Crystal; System; Theory; Remark; Result
CH₃C(C)CCH₃* → CH₃C(C)CCH₂* + H* on Ru(0001); -; RPBE//rev-vdW-DF2; not checked against measurements; reaction energy for separately adsorbed reactants and products -0.22 eV
amorphous HfO₂ with 6.7 OH per 100 Å² of surface; "reaction [C4H9S]* + Ru(EtCp)2 → EtCp* + [C4H9S]Ru(EtCp) (Ru(EtCp)2 = bis(ethylcyclopentadienyl)ruthenium) at a full inhibitor layer of butanethiol (bound by BuSH + OH* → C4H9S* + H2O; 3.3 per nm²), less one molecule per cell,, 1.19 nm² supercell"; HSE06-D3(BJ)//r2SCAN+rVV10; "not checked against measurements; one patch of a glass that a learned potential made; the separated products may be too high"; E(separated products) − E(separated reactants) 3.12 eV
adsorbate-free Mo(110); "reaction OH* → O* + H* (ligand's decomposition on a metal; following H2O → OH* + H), 1.12 nm² surface cell"; RPBE//r2SCAN+rVV10; not checked against measurements; "Δ_rE -1.04 eV; reaction energy to the product, at the best site found -1.10 eV"
C₂H₂* → 2 CH* on Al/Ni-terminated NiAl(110); -; RPBE//rev-vdW-DF2; not checked against measurements; reaction energy for separately adsorbed reactants and products 0.55 eV
bond-breaking step that turns adsorbed CH₃CO into adsorbed CH₃C plus oxygen adatom on Co/Si-terminated CoSi₂(110); -; optB88-vdW//rev-vdW-DF2; not checked against measurements; reaction energy for separately adsorbed reactants and products -1.16 eV
CCHCHCHCCHCHC* fragmentation step giving CHCHCHC* + CCHCHC* on an Rh(111) slab; -; r2SCAN+rVV10//rev-vdW-DF2; "not checked against measurements; the slab's lower magnetic state isn't used"; reaction energy for separately adsorbed reactants and products 0.20 eV
surface reaction C₂H₅(a) → CH₃CH(a) + H(a) on the Si termination of hexagonal MoSi₂(101̄1); -; RPBE//rev-vdW-DF2; not checked against measurements; reaction energy for separately adsorbed reactants and products 0.03 eV
WOCl₃* → WCl₃* + O* on W(110); -; optB88-vdW//rev-vdW-DF2; this method puts whole depositions too far uphill; reaction energy for separately adsorbed reactants and products -0.35 eV
Si(100)-(2×1), with one F on each dimer atom; etch step (*Si)2(*SiF)Si• + ClF3(g) → (*Si)2(*SiF)SiF + ClF2(g) (the dangling bond taking F from ClF3), 1.18 nm² cell; r2SCAN+rVV10; "not checked against measurements; other bonds change too"; energy of the adsorbed products relative to the separated reactants, before desorption -5.77 eV
α-cristobalite SiO2(101) with 2.4 OSiMe3 and 2.4 OH per nm²; etch step (*O)Si(CH3)3 + FNO(g) → (*O)SiF(CH3)2 + CH3(NO)(g) (FNO replacing CH3), 1.63 nm² cell; r2SCAN+rVV10; "not checked against measurements; a structure isn't fully relaxed"; energy of the adsorbed products relative to the separated reactants, before desorption -2.25 eV
the reaction Ti(cyclo[CCHCHCHCHCH])* → Ti* + cyclo[CCHCHCHCHCH]* on N/Ti-terminated TiN(100); -; RPBE//rev-vdW-DF2; this method puts whole depositions too far uphill; reaction energy for separately adsorbed reactants and products 1.50 eV
CNH₂* → CNH* + H* on Cu(111); -; rev-vdW-DF2; not checked against measurements; reaction energy for separately adsorbed reactants and products 0.10 eV
β-Si₃N₄(101̄0) surface without terminating groups; etch step SF4(g) → F (on 1 Si) + SF3 (on 2 N), with the surface's N-Si and N-Si parted (SF4 breaking its S-F bond), 1.32 nm² surface cell; HSE06-D3(BJ)//r2SCAN+rVV10; not checked against measurements; E(product) − E(separated reactants) -4.28 eV